{"compound": "SrAl2HfO6", "space_group": "Imm2", "system": "+1.6% biaxial strain in the (001) plane, other dimensions held", "method": "GGA-PBE", "CBM effective mass [m_e]": 1.27}
{"compound": "Pb3ZrTi2O9", "space_group": "Pmm2", "system": "-2% biaxial strain in the (100) plane", "method": "GGA-PBEsol", "remark": "doubtful", "CBM effective mass [m_e]": 1.00}